DFT results

At the HSE06@PBE level, SnCdO2 (space group P4mm, tetragonal) (using the SnMgO2 cell parameters) shows a theoretical smallest direct gap of 1.551 eV.